Simulation summary

RPBE on r²SCAN geometries gives zirconium diffusing by the vacancy mechanism in cubic HfC (hafnium carbide) (space group Fm-3m) (Hf sublattice, paired with V_Hf, rich limits at the elemental references or the onset of spontaneous vacancy formation, other compounds not considered) (remark: the same calculation in r2SCAN missed its lab check; a lower path may be missing; diffusion in real samples may be far faster) an activation energy for diffusion including vacancy formation in the hafnium-rich limit of 12.03 eV and an activation energy for diffusion including vacancy formation in the carbon-rich limit of 10.91 eV. PBEsol on r²SCAN geometries gives Os migration by the vacancy mechanism in Nb (space group Im-3m) (on Nb's site, paired with a vacancy of Nb) (remark: the same calculation in r2SCAN missed its lab check on differences between solutes) a Q with thermal equilibrium vacancies of 4.70 eV and a Q at fixed vacancy concentration of 1.84 eV. optB86b-vdW on r²SCAN geometries predicts that Pd migration by the vacancy mechanism in Ru2Al3 (space group I4/mmm) (on Ru's site, paired with a vacancy of Ru, rich limits set by the pure elements or spontaneous vacancies, ignoring other compounds) (remark: the same calculation in r2SCAN missed its lab check; an upper bound; diffusion in real samples may be far faster) has an activation energy for diffusion including vacancy formation in the ruthenium-rich limit of 5.40 eV and an activation energy for diffusion including vacancy formation in the aluminum-rich limit of 3.73 eV. RPBE on r²SCAN geometries gives bismuth diffusing by the vacancy mechanism in cubic Rh (space group Fm-3m) (on the Rh sublattice, in a pair with one Rh vacancy) (remark: the same calculation in r2SCAN missed its lab check on differences between solutes) a Q with thermal equilibrium vacancies of 2.94 eV and a Q at fixed vacancy concentration of 1.19 eV.